First-principles data

substitutional P on the Si site with added H near the Si4O5N2/Si(001) interface (distance from interface 1 into the Si: 3.5 Å) was studied in HSE06 hybrid DFT (remark: one site in one model; its depth differs with its charge; not checked against measurements), where its binding energy (positive if bound) relative to interstitial H 5.5 Å into the Si (Fermi level at the VBM of Si) equals 0.12 eV, its binding energy (positive if bound) relative to interstitial H 5.5 Å into the Si (Fermi level at mid-gap of Si) equals 0.57 eV and its binding energy (positive if bound) relative to interstitial H 5.5 Å into the Si (Fermi level at the CBM of Si) equals 1.11 eV.